DFT results

[r²SCAN+rVV10] Fe adatom on free-standing graphene with a H-passivated six-atom pore (one ring missing), one H on each of the 6 rim atoms (remark: this method missed its lab check; the top is a crossing of two electronic states): relative energy of the permeation transition state (reference: isolated atom) = -0.08 eV, energy change from an adatom on the pristine sheet to the transition state for crossing the sheet = 0.59 eV